First-principles data

Q: What does r2SCAN+rVV10 give for the (102) facet of perfluoroethylene (C2F4) (P21/c)?
A: The surface energy is 0.15 J/m2.

Task: estimate the r2SCAN, with independent particles result for Sc5Ag2Si8 (scandium silver silicide) (Imm2).
Answer: film's extinction coefficient k at 248 nm 2.53 and film's refractive index n at 248 nm 1.81

Task: estimate the r²SCAN result for Y3Mg5 intermetallic (Cmmm).
Answer: shear modulus 27 GPa and Young's modulus 67 GPa

Q: What does r2SCAN, with HSE06's ε∞ give for Co2Ge3O8 (Pmn21)?
A: The highest vibration at Γ, with the longitudinal shift is 751 cm⁻¹.

Task: estimate the r2SCAN+U with independent particles and r2SCAN+U's gap, at 589 nm result for wolframite-type nickel(II) molybdate (P2/c).
Answer: birefringence at 589 nm, if that lies below the direct gap 0.304 and refractive index at 589 nm, if that lies below the direct gap 2.87

Q: What does Eliashberg theory (on r2SCAN's linear response, with PBEsol's spin-orbit correction) give for Hf2Ti2C3 (C2/m)?
A: The Sommerfeld coefficient γ in r2SCAN, with any correction for spin-orbit coupling is 7.08 mJ/(mol K²), the superconducting temperature by anisotropic Eliashberg theory in r2SCAN, with any correction for spin-orbit coupling is 0.0 K, the electron-phonon coupling λ is 0.26, the superconducting temperature by isotropic Eliashberg theory is 0.0 K, the product of λ and the phonons' mean square energy in r2SCAN, with any correction for spin-orbit coupling is 635 meV² and the logarithmic mean energy of the phonons that couple in r2SCAN, with any correction for spin-orbit coupling is 36.3 meV.

Q: What does Boltzmann equation in r2SCAN+U give for Gd3CuO6 (P-1) (temperature: 300) (remark: without scattering by spins)?
A: The mean lattice thermal conductivity in r2SCAN+U at 300 K is 3.52 W/(m K), the lattice thermal conductivity in its worst direction at 300 K by the Boltzmann equation in r2SCAN+U is 3.00 W/(m K) and the ratio of the best direction's lattice thermal conductivity to the worst's at 300 K by the Boltzmann equation in r2SCAN+U is 1.31.

Task: estimate the r²SCAN result for Ga2AlAsSe3(001) surface (Cm).
Answer: surface energy 0.50 J/m2

Task: estimate the r²SCAN result for La2O2(SO4) (C2/c).
Answer: bulk modulus 111 GPa

Q: What does r2SCAN+rVV10 give for Ca3Au4 intermetallic (R-3)?
A: The bulk modulus is 62 GPa.

Task: estimate the Boltzmann equation in r2SCAN+rVV10 result for dysprosium trichloride (DyCl3) (C2/m) (temperature: 300).
Answer: mean lattice thermal conductivity at 300 K by the Boltzmann equation in r2SCAN 0.94 W/(m K), lattice thermal conductivity in r2SCAN with dispersion forces at 300 K in the worst direction 0.456 W/(m K), ratio of the best direction's lattice thermal conductivity to the worst's at 300 K by the Boltzmann equation in r2SCAN 2.65, mean width of the phonons, as a share of their frequency, in r2SCAN with dispersion forces at 300 K 4.5 % and share of the lattice thermal conductivity that is tunnelling between modes at 300 K by the Boltzmann equation in r2SCAN 13.05 %

Task: estimate the strained cells' stresses (r2SCAN) result for Bi2Ga4O9 (bismuth gallium oxide) (P21212) (temperature: 900, bands: hse06, carriers: electrons, doping: 19).
Answer: longitudinal modulus, as AMSET was given it 178 GPa